With r²SCAN, we obtain for Hf10TaNbSi20As4 [P-1] a crystal density of 8.20 g/cc, a decomposition energy (negative if stable) of 34 meV atom⁻¹, an energy of cohesion of 5.67 eV/atom and a total DOS at the Fermi energy of 0.18 per eV per atom.
With r²SCAN, we obtain for zinc metaborate [R-3] a crystal density of 4.25 g/cc, a decomposition energy (negative if stable) of 85 meV atom⁻¹ and an energy of cohesion of 5.87 eV/atom. Measurements on ZnB2O4 (phase not stated) find a density of 4.2 g/cm³ (single crystal).